First-principles data

Within ωB97M-V//r²SCAN+rVV10, the reaction MoOCl3* + H2 → MoHOCl2* + HCl on O-MoOCl3*-bearing amorphous SiO2 surface with 4.1 OH per nm², made by O-H* + MoOCl4 → O-MoOCl3* + HCl (1.45 nm² supercell) (remark: not checked against measurements; one patch of a glass that a learned potential made; the slab has a lower form) is found to have an activation barrier (from the adsorbed state) of 1.21 eV, a transition-state energy (relative to the separated reactants) of 1.19 eV, a reaction energy (from the separated reactants to the adsorbed products) of 0.36 eV, a reaction energy (from the separated reactants to the separated products) of 0.74 eV and a desorption energy of the gaseous product of 0.39 eV.